With PBE, we obtain for FeSi-type CrSi(001) (4.6 Å slab) a near-Fermi-level density of states (DOS, window half-width ≈ 0.2 eV) of 0.633 states/eV per atom and a maximum atom-resolved spin moment of 0.000 μB.